DFT results

Task: estimate the r2SCAN+rVV10 result for monoclinic NbTe2 (C2/m).
Answer: highest plasma frequency of any direction 3.02 eV and difference between the highest and the lowest plasma frequency 1.83 eV

Task: estimate the r2SCAN+rVV10 result for Y2CoRuI (P63mc, #186).
Answer: highest plasma frequency of any direction 2.13 eV and ratio of the middle to the lowest plasma frequency 1.7